Sc3Mn2IrSn2Ge in Pm; DFT-r2SCAN; mean nearest-neighbour (NN) distance of germanium for a coordination number of 9: 2.777 Å; mean nearest-neighbour (NN) distance of tin for a coordination number of 9: 2.856 Å